* Rh in Fm-3m, adsorbed atomic Cl on the (111) surface, unreconstructed, with the B step (close-packed, with a triangular microfacet), on the vicinal (332) surface with terraces 12.3 Å wide, one Cl per 8.0 Å of step, with Cl at the step, bonded to 2 Rh of the step's edge: DFT-PBEsol (remark: converged only to about 0.04 eV) change in work function (Φ − Φ$_{clean}$) 0.19 eV
* cubic Cu (copper) in Fm-3m, cubic, solute Ge on the (111) surface, Ge adatom in a terrace hcp hollow of the unreconstructed stepped (332) surface, 11.7 Å terraces separated by close-packed B steps with triangular microfacets, one adatom per 7.6 Å of step: DFT-PBEsol (remark: converged only to about 0.04 eV) change in work function (Φ − Φ$_{clean}$) -0.03 eV
* cubic Mo (molybdenum) in Im-3m, cubic, solute Ge on the (110) surface, unreconstructed vicinal (5 4 -1) surface, steps along [1-11], terrace width 11.5 Å, one Ge per 8.1 Å of step length, Ge substituting for a surface-layer Mo atom in the middle of the terrace: DFT-PBEsol (remark: converged only to about 0.04 eV) change in work function (Φ − Φ$_{clean}$) -0.01 eV